Simulation summary

transition-state theory on r²SCAN+rVV10 gives the reaction [C6H6N]* + Si2Cl6 → Cl* + [C6H6N]Si(SiCl3)Cl2 at a full inhibitor layer of aniline (bound by aniline → C6H6N* + ½ H2; 5.4 per nm²) on clean Cu(111) (1.48 nm² slab cell, gas phase at 10 Pa) (remark: not checked against measurements; a higher saddle may lie on the way; a surface atom is drawn up, over an unknown barrier; an inhibitor lifts off the surface, over an unknown barrier; an unconfirmed saddle; with estimated vibrations) a log10(net TOF / s⁻¹) at 250 °C, without competing reactions of -16.7, a log10(net TOF / s⁻¹) at 400 °C, without competing reactions of -13.0 and a log10(net TOF / s⁻¹) at 550 °C, without competing reactions of -10.6. transition-state theory on ωB97M-V//r²SCAN+rVV10 gives the reaction Si-H* + Ru(dmbd)(CO)3 → Si-Ru(CO)3(dmbd·H)* (Ru(dmbd)(CO)3 = tricarbonyl(2,3-dimethylbutadiene)ruthenium) on Si0.5Ge0.5(100)-(2×1), with one H on each dimer atom (1.22 nm² cell, gas at 10 Pa) (remark: r2SCAN+rVV10 missed its lab check on sticking probabilities; one random arrangement of the alloy; the product can fall back, so it assumes a further step that takes 1 s; the saddle may be that of another motion; with estimated vibrations) a log10(net TOF / s⁻¹) at 150 °C, without competing reactions of -12.4, a log10(net TOF / s⁻¹) at 250 °C, without competing reactions of -10.7, a log10(net TOF / s⁻¹) at 350 °C, without competing reactions of -11.0 and a log10(net TOF / s⁻¹) at 450 °C, without competing reactions of -11.4. transition-state theory on r²SCAN+rVV10 predicts that the reaction HfCp(NMe2)3 → Hf(NMe2)3* + C5H5* (HfCp(NMe2)3 = (cyclopentadienyl)tris(dimethylamido)hafnium) on clean Pt(111) (1.07 nm² slab cell, gas phase at 10 Pa) (remark: this method missed its lab check on sticking probabilities; a lower path may exist; crowded by its periodic images; its electronic state is in doubt; with estimated vibrations) has a log10(net TOF / s⁻¹) at 150 °C, without competing reactions of -1.2, a log10(net TOF / s⁻¹) at 250 °C, without competing reactions of 1.7, a log10(net TOF / s⁻¹) at 350 °C, without competing reactions of 3.5 and a log10(net TOF / s⁻¹) at 450 °C, without competing reactions of 4.0. transition-state theory on rev-vdW-DF2//r²SCAN+rVV10 gives the reaction O-H* + AlMe2(OiPr) → O-AlMe2* + iPrOH (AlMe2(OiPr) = isopropoxodimethylaluminium) at a full inhibitor layer of aniline (bound by aniline + OH* → C6H6N* + H2O; 4.5 per nm²), less one molecule per cell, on amorphous Al2O3 with 7.2 OH per nm² (1.11 nm² cell, gas at 10 Pa) (remark: not checked against measurements; from a constrained structure, not a true saddle; one patch of a glass that a learned potential made; the slab has a lower form; the top may be a constrained point on the way into the layer; with estimated vibrations) a log10(net TOF / s⁻¹) at 150 °C, without competing reactions of -11.9, a log10(net TOF / s⁻¹) at 250 °C, without competing reactions of -10.8 and a log10(net TOF / s⁻¹) at 350 °C, without competing reactions of -10.0. transition-state theory on optB88-vdW//r²SCAN+rVV10 gives the reaction Ru(dmbd)(CO)3 → Ru(dmbd)(CO)2* + CO (Ru(dmbd)(CO)3 = tricarbonyl(2,3-dimethylbutadiene)ruthenium) on rutile SnO₂(110) bearing 4.7 on-top (terminal) OH and 4.7 bridging OH per square nanometre (1.29 nm² slab cell, gas phase at 10 Pa) (remark: r2SCAN+rVV10 missed its lab check on sticking probabilities; sensitive to the slab's thickness) a log10(net TOF / s⁻¹) at 150 °C, without competing reactions of -6.7, a log10(net TOF / s⁻¹) at 250 °C, without competing reactions of -5.5, a log10(net TOF / s⁻¹) at 350 °C, without competing reactions of -4.7 and a log10(net TOF / s⁻¹) at 450 °C, without competing reactions of -4.1. transition-state theory on ωB97M-V//r²SCAN+rVV10 gives the reaction O-H* + Ru(EtCp)2 → O-Ru(EtCp)* + EtCpH (Ru(EtCp)2 = bis(ethylcyclopentadienyl)ruthenium) at a full inhibitor layer of (dimethylamino)trimethylsilane (bound by SiMe3(NMe2) + H* → SiC3H9* + C2H7N; 2.5 per nm²) on a-Si₂N₂O with NH₂, OH and NH surface densities of 1.7, 3.4 and 3.4 nm⁻² (1.18 nm² slab cell, gas phase at 10 Pa) (remark: not checked against measurements; from a constrained structure, not a true saddle; its edge-sharing tetrahedra may be unusually reactive; one patch of a glass that a learned potential made; the final products' energy is unknown; the slab has a lower form; with estimated vibrations) a log10(net TOF / s⁻¹) at 150 °C, without competing reactions of -51.6, a log10(net TOF / s⁻¹) at 250 °C, without competing reactions of -42.0 and a log10(net TOF / s⁻¹) at 350 °C, without competing reactions of -35.5. transition-state theory on rev-vdW-DF2//r²SCAN+rVV10 predicts that the reaction [C4H9S]* + InMe3 → Me* + [C4H9S]InMe2* (InMe3 = trimethylindium) at a full inhibitor layer of butanethiol (bound by BuSH → C4H9S* + ½ H2; 5.9 per nm²), less one molecule per cell, on bare Mo(110) (1.54 nm² cell, gas at 10 Pa) (remark: not checked against measurements; from a constrained structure, not a true saddle; other bonds change too; the product can fall back, so it assumes a further step that takes 1 s; the separated products may be too high; the top may be a constrained point on the way into the layer; with estimated vibrations) has a log10(net TOF / s⁻¹) at 150 °C, without competing reactions of -7.5. transition-state theory on rev-vdW-DF2//r²SCAN+rVV10 gives the reaction O-[C5H5N]* + MoO2Cl2 → O-MoOCl2(O[C5H5N])* at a full inhibitor layer of pyridine (bound by pyridine → C5H4N* + H*; 2.0 per nm²), less one molecule per cell, on a-MoO₃ with 4.1 OH/nm² (Mo native oxide model) (1.46 nm² slab cell, gas phase at 10 Pa) (remark: not checked against measurements; a lower path may exist; a structure isn't fully relaxed; from a constrained structure, not a true saddle; its electronic state is in doubt; one patch of a glass that a learned potential made; the product can fall back, so it assumes a further step that takes 1 s; with estimated vibrations) a log10(net TOF / s⁻¹) at 250 °C, without competing reactions of -16.8, a log10(net TOF / s⁻¹) at 400 °C, without competing reactions of -16.1 and a log10(net TOF / s⁻¹) at 550 °C, without competing reactions of -15.8. transition-state theory on rev-vdW-DF2//r²SCAN+rVV10 predicts that the reaction HfCp(OMe)3 → Hf(C5H5)(OMe)2* + OMe* (HfCp(OMe)3 = (cyclopentadienyl)trimethoxohafnium) at a full inhibitor layer of aniline (bound by aniline → C6H6N* + ½ H2; 2.7 per nm²) on clean W(110) (1.48 nm² slab cell, gas phase at 10 Pa) (remark: not checked against measurements; from a constrained structure, not a true saddle; the final products' energy is unknown; with estimated vibrations) has a log10(net TOF / s⁻¹) at 150 °C, without competing reactions of -34.5, a log10(net TOF / s⁻¹) at 250 °C, without competing reactions of -29.1 and a log10(net TOF / s⁻¹) at 350 °C, without competing reactions of -25.4. transition-state theory on rev-vdW-DF2//r²SCAN+rVV10 gives the reaction HfCl4 → HfCl3* + Cl* at a full inhibitor layer of aniline (bound by aniline → C6H6N* + ½ H2; 2.4 per nm²) on clean Ta(110) (1.23 nm² slab cell, gas phase at 10 Pa) (remark: not checked against measurements; an unconfirmed saddle; the product can fall back, so it assumes a further step that takes 1 s; with estimated vibrations) a log10(net TOF / s⁻¹) at 150 °C, without competing reactions of -6.7, a log10(net TOF / s⁻¹) at 250 °C, without competing reactions of -8.0 and a log10(net TOF / s⁻¹) at 350 °C, without competing reactions of -8.8. transition-state theory on rev-vdW-DF2//r²SCAN+rVV10 predicts that the reaction C5H14NSi* + H2O → SiMe3(NMe2) + OH* at a full inhibitor layer of (dimethylamino)trimethylsilane (bound by SiMe3(NMe2) → SiC5H14N* + ½ H2; 2.0 per nm²) on clean Co(0001) (1.47 nm² slab cell, gas phase at 10 Pa) (remark: r2SCAN+rVV10 missed its lab check on layers' densities and losses) has a log10(net TOF / s⁻¹) at 150 °C, without competing reactions of -2.0, a log10(net TOF / s⁻¹) at 250 °C, without competing reactions of -1.3, a log10(net TOF / s⁻¹) at 350 °C, without competing reactions of -0.8 and a log10(net TOF / s⁻¹) at 450 °C, without competing reactions of -0.4. transition-state theory on rev-vdW-DF2//r²SCAN+rVV10 predicts that the reaction Si-H* + Ru(acac)2(CO)2 → Si-Ru(acac)(CO)2* + Hacac (Ru(acac)2(CO)2 = bis(acetylacetonato)dicarbonylruthenium) on H-terminated Si(100)-(2×1), one H per surface dimer atom (2.36 nm² slab cell, gas phase at 10 Pa) (remark: this method missed its lab check on sticking probabilities; the saddle may be that of another motion) has a log10(net TOF / s⁻¹) at 150 °C, without competing reactions of -13.7, a log10(net TOF / s⁻¹) at 250 °C, without competing reactions of -11.5, a log10(net TOF / s⁻¹) at 350 °C, without competing reactions of -9.9 and a log10(net TOF / s⁻¹) at 450 °C, without competing reactions of -8.8. transition-state theory on rev-vdW-DF2//r²SCAN+rVV10 predicts that the reaction O-H* + Mo(PhEt)2 → O-Mo(PhEt)(PhEt·H)* (Mo(PhEt)2 = bis(ethylbenzene)molybdenum) on 4H-SiC(0001), with one OH on each top Si atom (0.98 nm² cell, gas at 10 Pa) (remark: this method missed its lab check on sticking probabilities; a lower path may exist; an electron probably moves on adsorption; crowded by its periodic images; on the hexagonally stacked one of this polytype's two terraces; the path runs on past a lower product; the product can fall back, so it assumes a further step that takes 1 s; with estimated vibrations) has a log10(net TOF / s⁻¹) at 150 °C, without competing reactions of -30.8, a log10(net TOF / s⁻¹) at 250 °C, without competing reactions of -27.6, a log10(net TOF / s⁻¹) at 350 °C, without competing reactions of -25.4 and a log10(net TOF / s⁻¹) at 450 °C, without competing reactions of -23.8. transition-state theory on optB88-vdW//r²SCAN+rVV10 predicts that the reaction O-H* + HfCl4 → O-HfCl3* + HCl on aminated monoclinic HfO2(001), with 3.8 bridging NH2 and 3.8 bridging OH per nm² (1.06 nm² cell, gas at 10 Pa) (remark: r2SCAN+rVV10 missed its lab check on sticking probabilities; the slab has a lower form) has a log10(net TOF / s⁻¹) at 150 °C, without competing reactions of 0.8, a log10(net TOF / s⁻¹) at 250 °C, without competing reactions of 3.0, a log10(net TOF / s⁻¹) at 350 °C, without competing reactions of 4.0 and a log10(net TOF / s⁻¹) at 450 °C, without competing reactions of 4.0. transition-state theory on r²SCAN+rVV10 predicts that the reaction [C6H5O]* + MoCl5 → Cl* + [C6H5O]MoCl4 at a full inhibitor layer of phenol (bound by phenol → C6H5O* + H*; 1.7 per nm²), less one molecule per cell, on a-Si₃N₄ with an areal density of 4.3 per nm² for NH₂ and 4.3 per nm² for NH (1.16 nm² slab cell, gas phase at 10 Pa) (remark: not checked against measurements; from a constrained structure, not a true saddle; its edge-sharing tetrahedra may be unusually reactive; its electronic state is in doubt; one patch of a glass that a learned potential made; the slab has a lower form; with estimated vibrations) has a log10(net TOF / s⁻¹) at 250 °C, without competing reactions of -11.9, a log10(net TOF / s⁻¹) at 400 °C, without competing reactions of -9.6 and a log10(net TOF / s⁻¹) at 550 °C, without competing reactions of -8.3. transition-state theory on HSE06-D3(BJ)//r²SCAN+rVV10 predicts that the reaction O-H* + MoO2Cl2 → O-MoOCl2(OH)* on GaN(0001), with OH on three in four of the top Ga atoms and H2O on the rest (1.05 nm² cell, gas at 10 Pa) (remark: r2SCAN+rVV10 missed its lab check on sticking probabilities; includes a rearrangement of the surface; other bonds change too; the polar slab has an unscreened field; the product can fall back, so it assumes a further step that takes 1 s; the slab has a lower form; with estimated vibrations) has a log10(net TOF / s⁻¹) at 150 °C, without competing reactions of -6.4, a log10(net TOF / s⁻¹) at 250 °C, without competing reactions of -5.6, a log10(net TOF / s⁻¹) at 350 °C, without competing reactions of -7.1 and a log10(net TOF / s⁻¹) at 450 °C, without competing reactions of -8.4. transition-state theory on optB88-vdW//r²SCAN+rVV10 gives the reaction HfCp(NMe2)3 → C11H22HfN3* + H* (by C-H scission, on the surface's metal atoms; HfCp(NMe2)3 = (cyclopentadienyl)tris(dimethylamido)hafnium) on bare cubic TaN(100), distorted (1.54 nm² cell, gas at 10 Pa) (remark: r2SCAN+rVV10 missed its lab check on sticking probabilities; a structure isn't fully relaxed; includes a rearrangement of the surface; its electronic state is in doubt; the ideal slab's distortion is peculiar to this cell; with estimated vibrations) a log10(net TOF / s⁻¹) at 150 °C, without competing reactions of 1.1, a log10(net TOF / s⁻¹) at 250 °C, without competing reactions of 3.4, a log10(net TOF / s⁻¹) at 350 °C, without competing reactions of 4.0 and a log10(net TOF / s⁻¹) at 450 °C, without competing reactions of 4.0. transition-state theory on rev-vdW-DF2//r²SCAN+rVV10 gives the reaction aniline → NHPh* + H* (by N-H scission) on clean CoSi₂(111) terminated by a Si-Co-Si trilayer (1.10 nm² slab cell, gas phase at 10 Pa) (remark: this method missed its lab check on sticking probabilities; assumes that the H is carried off; with estimated vibrations) a log10(net TOF / s⁻¹) at 150 °C, without competing reactions of 2.1, a log10(net TOF / s⁻¹) at 250 °C, without competing reactions of 1.6, a log10(net TOF / s⁻¹) at 350 °C, without competing reactions of 1.3 and a log10(net TOF / s⁻¹) at 450 °C, without competing reactions of 1.1. transition-state theory on HSE06-D3(BJ)//r²SCAN+rVV10 predicts that the reaction Ru(PhEt)(Et-chd) → Ru(PhEt)* + Et-chd (Ru(PhEt)(Et-chd) = (1-ethyl-1,4-cyclohexadiene)(ethylbenzene)ruthenium) at a full inhibitor layer of bis(dimethylamino)dimethylsilane (bound by SiMe2(NMe2)2 + H* → SiC4H12N* + C2H7N; 0.7 per nm²) on methylated amorphous SiO2 (a model of SiOCH), with 2.8 Si-CH3 and 1.4 OH per nm² (1.45 nm² cell, gas at 10 Pa) (remark: not checked against measurements; a spectator ligand has slipped on or left its metal; no saddle was found; one patch of a glass that a learned potential made; the products lie above the transition state; the slab may have a lower form; with estimated vibrations) has a log10(net TOF / s⁻¹) at 150 °C, without competing reactions of -33.4, a log10(net TOF / s⁻¹) at 250 °C, without competing reactions of -26.2 and a log10(net TOF / s⁻¹) at 350 °C, without competing reactions of -21.3. transition-state theory on rev-vdW-DF2//r²SCAN+rVV10 predicts that the reaction RuO4 → RuO3* + O* at a full inhibitor layer of benzenethiol (bound by PhSH → C6H5S* + ½ H2; 1.9 per nm²) on bare Ru(0001) (1.57 nm² cell, gas at 10 Pa) (remark: not checked against measurements; an unconfirmed saddle; its electronic state is in doubt; the inhibitors move aside, over an unknown barrier; with estimated vibrations) has a log10(net TOF / s⁻¹) at 150 °C, without competing reactions of 4.3, a log10(net TOF / s⁻¹) at 250 °C, without competing reactions of 4.3 and a log10(net TOF / s⁻¹) at 350 °C, without competing reactions of 4.2. transition-state theory on r²SCAN+rVV10 gives the reaction Mo(MeCp)(CO)2(NO) → O* + C8H7MoNO2* (Mo(MeCp)(CO)2(NO) = dicarbonyl(methylcyclopentadienyl)(nitrosyl)molybdenum) at a full inhibitor layer of aniline (bound by aniline → C6H6N* + ½ H2; 4.5 per nm²), less one molecule per cell, on TiN (100), bare (1.78 nm² slab cell, gas phase at 10 Pa) (remark: not checked against measurements; from a constrained structure, not a true saddle; its electronic state is in doubt; other bonds change too; the top may be a constrained point on the way into the layer; with estimated vibrations) a log10(net TOF / s⁻¹) at 150 °C, without competing reactions of -1.3, a log10(net TOF / s⁻¹) at 250 °C, without competing reactions of -1.4 and a log10(net TOF / s⁻¹) at 350 °C, without competing reactions of -1.5. transition-state theory on rev-vdW-DF2//r²SCAN+rVV10 predicts that the reaction Ru(dmbd)(CO)3 → Ru(dmbd)(CO)2* + CO (Ru(dmbd)(CO)3 = tricarbonyl(2,3-dimethylbutadiene)ruthenium) on hydroxylated (0001) face of hexagonal wurtzite ZnO with OH in bridging positions at 5.6 groups per nm² (1.08 nm² slab cell, gas phase at 10 Pa) (remark: this method missed its lab check on sticking probabilities; a lower, reacted state exists; the polar slab has an unscreened field) has a log10(net TOF / s⁻¹) at 150 °C, without competing reactions of -11.2, a log10(net TOF / s⁻¹) at 250 °C, without competing reactions of -9.4, a log10(net TOF / s⁻¹) at 350 °C, without competing reactions of -8.2 and a log10(net TOF / s⁻¹) at 450 °C, without competing reactions of -7.3. transition-state theory on rev-vdW-DF2//r²SCAN+rVV10 gives the reaction O-H* + Ru(dmpd)2 → O-Ru(dmpd)* + Hdmpd (Ru(dmpd)2 = bis(2,4-dimethylpentadienyl)ruthenium) on amorphous TiO2 with 4.1 OH per nm² (1.46 nm² cell, gas at 10 Pa) (remark: this method missed its lab check on sticking probabilities; an upper limit; one patch of a glass that a learned potential made) a log10(net TOF / s⁻¹) at 150 °C, without competing reactions of 1.6, a log10(net TOF / s⁻¹) at 250 °C, without competing reactions of 1.3 and a log10(net TOF / s⁻¹) at 350 °C, without competing reactions of 0.8. transition-state theory on optB88-vdW//r²SCAN+rVV10 predicts that the reaction O-H* + MoO2Cl2 → O-MoO2Cl* + HCl at a full inhibitor layer of butylphosphonic acid (bound by BuPO3H2 + OH* → PC4H10O3* + H2O; 1.4 per nm²) on W native oxide, modeled as a-WO₃ with 4.1 OH/nm² (1.46 nm² slab cell, gas phase at 10 Pa) (remark: not checked against measurements; an unconfirmed saddle; one patch of a glass that a learned potential made; with estimated vibrations) has a log10(net TOF / s⁻¹) at 250 °C, without competing reactions of 2.2, a log10(net TOF / s⁻¹) at 400 °C, without competing reactions of 1.5 and a log10(net TOF / s⁻¹) at 550 °C, without competing reactions of 1.1. transition-state theory on rev-vdW-DF2//r²SCAN+rVV10 gives the reaction Ru(EtCp)2 → C14H17Ru* + H* (by C-H scission; Ru(EtCp)2 = bis(ethylcyclopentadienyl)ruthenium) at a full inhibitor layer of butanethiol (bound by BuSH + OH* → C4H9S* + H2O; 3.8 per nm²), less one molecule per cell, on amorphous RuO₂ film on Ru(0001) bearing 3.8 OH/nm² (model of the native oxide on Ru) (1.57 nm² slab cell, gas phase at 10 Pa) (remark: not checked against measurements; an unconfirmed saddle; its electronic state is in doubt; one patch of a glass that a learned potential made; the product can fall back, so it assumes a further step that takes 1 s; the reference layer relaxed to a lower form; with estimated vibrations) a log10(net TOF / s⁻¹) at 150 °C, without competing reactions of -29.8, a log10(net TOF / s⁻¹) at 250 °C, without competing reactions of -26.9 and a log10(net TOF / s⁻¹) at 350 °C, without competing reactions of -24.9. transition-state theory on ωB97M-V//r²SCAN+rVV10 gives the reaction C6H6N* + H* → aniline at a full inhibitor layer of aniline (bound by aniline + OH* → C6H6N* + H2O; 3.3 per nm²) on hydroxylated hexagonal La2O3(0001), with 10.0 OH per nm² (1.20 nm² cell) (remark: r2SCAN+rVV10 missed its lab check on layers' densities and losses; other bonds change too; the loss may only thin the layer; the slab has a lower form; the surface has many forms, and lower ones may exist) a log10(net TOF / s⁻¹) at 150 °C, without competing reactions of -1.3, a log10(net TOF / s⁻¹) at 250 °C, without competing reactions of 2.5, a log10(net TOF / s⁻¹) at 350 °C, without competing reactions of 5.0 and a log10(net TOF / s⁻¹) at 450 °C, without competing reactions of 6.7.